Computed values

* amorphous phase of In-Ga-Zn-O with 2:1:3 cation stoichiometry, H atom (neighbours Zn at 1.68 Å (which has 3 O), Zn at 1.86 Å (4 O); nearest O at 2.66 and 2.69 Å) at interstitial H (charge -1; as H on metal; nearest metals Zn at 1.7 Å, Zn at 1.9 Å, Zn at 2.5 Å, Zn at 2.8 Å and Zn at 3.1 Å): r²SCAN (remark: such values missed their lab check, which had only other elements; a learned potential made the glass; usually not the lowest form at this charge; includes a lasting rearrangement of the glass) ²H quadrupole coupling constant C_Q 0.058 MHz, quadrupolar asymmetry parameter η_Q 0.09